When Sn<sub>2</sub>TaO<sub>2</sub>F<sub>5</sub> (P-1, #2) (spin polarization neglected) is calculated with r2SCAN+rVV10, the atomic volume is 16.6 Å3/atom.
When FeNbI<sub>6</sub> (C2, #5) is calculated with r2SCAN+U+rVV10, the enthalpy of formation is -0.50 eV atom⁻¹.
When matlockite-type barium fluoride iodide is calculated with HSE06 hybrid DFT, the calculated band gap E<sub>g</sub> is 4.92 eV.
When K2CuNiCl6 (P21/c) is calculated with r2SCAN+rVV10, the calculated density is 3.12 g/cm3 and the cohesive energy E<sub>c</sub> is 3.37 eV atom⁻¹.
We ran r2SCAN+U+V on BeNi2F9 (P1) (element: Ni) and found that its mean U_LR (r2SCAN) is 6.70 eV and its metal–ligand ⟨V⟩ (LR, r2SCAN) is 0.96 eV.
We ran r2SCAN meta-GGA on RbNa<sub>2</sub>ScF<sub>6</sub> (R3c, #161) and found that its calculated density is 3.22 g/cm3, its energy relative to the most stable decomposition products is 35 meV per atom and its cohesive energy E<sub>c</sub> is 4.74 eV atom⁻¹.
When KBe<sub>2</sub>H<sub>5</sub> (P6mm, #183) is calculated with PBEsol, harmonic, the lowest non-acoustic phonon frequency at Γ using the PBEsol functional (negative values denote imaginary modes) is 140 cm-1, the PBEsol wavenumber of the highest mode at q = 0 with no LO-TO correction is 1869 cm-1, the lowest cell-doubling zone-boundary phonon frequency from PBEsol (imaginary frequencies given as negative) is 77 cm-1, the most negative imaginary-mode wavenumber calculated with the PBEsol functional (0 if none) is 0 cm-1, the highest phonon frequency calculated with PBEsol is 1918 cm-1 and the mean vibrational frequency calculated with the PBEsol functional is 817 cm-1.
When PdVF<sub>6</sub> (P2/m, #10) is calculated with r2SCAN linear response, the θ<sub>CW</sub> (linear response) is -222 K.
We ran r2SCAN meta-GGA on Li<sub>2</sub>Ba<sub>2</sub>BeSi<sub>5</sub>O<sub>14</sub> (P2, #3) and found that its total magnetic moment per atom is 0.00 μB/atom.
When LuY<sub>2</sub>O<sub>3</sub>Cl<sub>3</sub> (P4/nmm, #129) is calculated with r2SCAN+D4, the atomic volume is 16.5 Å3/atom.
We ran HSE06 hybrid DFT on BaTiF<sub>6</sub> (barium fluorotitanate) (R-3m, #166) and found that its calculated band gap E<sub>g</sub> is 6.82 eV.
When KCrF4 (P4/mmm) is calculated with r2SCAN+U, the total magnetic moment per atom is 0.00 μB/atom.